Computed values

Compound	Space group	System	Method	Remark	Result	experimental value
B3CoW3	Cmcm	-	r2SCAN, with the LDA for the positron	-	positron bulk lifetime τb 89 ps	-
Zr12Ge2N4PoTe	Pmm2	-	DFT (r2SCAN)	-	shear elastic modulus 80 GPa; Young modulus 202 GPa	-
NiZn2	Cmm2	(0 0 1)-oriented surface	RPBE	on the Ni side of (001), next to Ni and Zn	final-state energy EFS for H2 dissociation (adjacent fragments, RPBE) -0.18 eV	-
Ag2As4CaSi6Y7	R3m	(20-25)-oriented surface	DFT (r2SCAN)	-	surface energy per unit area 0.9 J/m²	-
Ba4Cu5O14Sm2Ta	P4/mbm	(1 0 0)-oriented surface	DFT (r2SCAN)	-	surface energy per unit area 1.2 J/m²	-
HgIn2P4Tl	I-42m	(0 0 1)-oriented surface	r2SCAN+rVV10	-	surface energy per unit area 0.5 J/m²	-
CuNiO6TeZn	Ibca	-	hybrid DFT (HSE06)	-	computed band gap Eg 3.0 eV	-
alpha-Ga2O3	R-3c	-	r2SCAN+rVV10	-	mass density 6.50 g cm⁻³; energy above the convex hull of competing phases 6 meV per atom; cohesive energy Ec 5.06 eV atom⁻¹	density 6.44 g/cm³ (α, X-ray density); Ga2O3 (C2/m): cohesive energy 4.94 eV per atom (heats of formation)
Ag2CsSe4V	Ama2	-	DD-RSH-CAM with spin-orbit coupling	-	computed band gap Eg 2.2 eV	-
BaSe5Sm2Zn	I4/mcm	-	r2SCAN+rVV10	-	shear elastic modulus 32 GPa; Young modulus 81 GPa	-
Mg3Sc6Hf2Te16	R3m	-	r2SCAN+rVV10	-	incompressibility 43 GPa	-
CoGa2Ir	Fm-3m	spin polarization neglected	DFT (r2SCAN)	-	incompressibility 220 GPa	-
Ba3Cr4P4	I4/mmm	-	r2SCAN+rVV10	-	exfoliation energy (E_exf) 37.4 meV Å⁻²; non-dispersion part of the exfoliation energy 27.9 meV Å⁻²	-
Y4Mg4ON2Se5BrF	P-1	-	hybrid DFT (HSE06)	-	computed band gap Eg 3.5 eV	-
Li2Mo2O7	P-1	-	r2SCAN+U+rVV10	-	incompressibility 54 GPa	-
Al2TaZn	P4/mmm	-	DFT (r2SCAN)	-	E_f 0.0 eV atom⁻¹	-
SrNd2Os3Si9	Cm	neutral Nd vacancy	DFT (r2SCAN)	4f moments left out	change in net magnetic moment per vacancy 0.00 μB	-
BaGaKO6Te	F-43m	-	DD-r2SCANH with spin-orbit coupling	-	computed band gap Eg 2.0 eV	-
O4PdRh	P2/m	-	DFT (r2SCAN)	-	E_f -0.7 eV atom⁻¹	-
Bi2Ca6S9	C2/c	-	DFT (r2SCAN)	-	total magnetic moment per atom 0.0 μB per atom	-
Pt3Sb4Zr3	I-43d	-	DFT (r2SCAN)	-	shear elastic modulus 53 GPa; Young modulus 141 GPa	-
C4In3Ta6	R3m	(0001)-oriented surface	DFT (r2SCAN)	-	surface energy per unit area 0.7 J/m²	-
F6KNaRbTl	P21	-	DFT (r2SCAN)	-	mass density 4.36 g cm⁻³; energy above the convex hull of competing phases 55 meV per atom; cohesive energy Ec 3.62 eV atom⁻¹	-
YZrRe4	P63mc	-	the RPA on formation and cohesion (on r2SCAN's orbitals)	-	RPA cohesive energy 7.23 eV atom⁻¹	-
Be6Cu2Pd	R-3m	-	r2SCAN+rVV10	-	total magnetic moment per atom 0.0 μB per atom	-
Al2GaN5SiZn	P21	-	hybrid DFT (HSE06)	-	computed band gap Eg 4.8 eV	-
Li3N2Y	P-3m1	-	the study of doping limits (r2SCAN, against HSE06's band edges)	-	p-type Fermi-level pinning energy above the valence-band maximum 0.25 eV; CBM energy minus n-type Fermi-level pinning energy 1.73 eV; larger of the doping-limit offsets EC − E_lim(n) and E_lim(p) − EV 1.73 eV	-
NbRb3S3Te	P1	-	r2SCAN+rVV10	-	shear elastic modulus 8 GPa; Young modulus 20 GPa	-
MgBe2(PO4)2	C2/c	gap: HSE06, wavelength: 589, thickness: 500	r2SCAN with independent particles and HSE06's gap	-	variation of the optical absorption onset with polarisation 0.28 eV; optical absorption coefficient α at 589 nm 0.00 per μm; theoretical maximum solar cell efficiency for a film 500 nm thick 0.0 %; independent-particle electronic dielectric constant 2.43; Vd 92.6	-
Al2O3	P21/c	-	DFT (r2SCAN)	-	E_f -3.3 eV atom⁻¹	Al2O3 (α (corundum), R-3c): formation enthalpy -1669.8 kJ/mol, or -3.4612 eV/atom (298 K)
Ca7Mg2Se5Te4	P-3m1	-	DFT (r2SCAN)	-	atomic volume 27 Å³ per atom	-
Ni4Cu2Be3Si3	P-3m1	-	DFT (r2SCAN)	-	atomic volume 10 Å³ per atom	-